First-principles data

Formula  Symmetry  System  Theory  Remark  Highest phonon wavenumber at q = 0 (without LO–TO splitting) [cm⁻¹]
B4N2PAs  P3m1, #156  +0.75% shear deformation between [11-20] and [0001]  GFN1-xTB (tight binding)  without LO-TO splitting  965
VMoN2 (vanadium molybdenum nitride)  Pnnm, #58  -  PET-MAD-S 1.6 (machine-learned potential)  without LO-TO splitting  607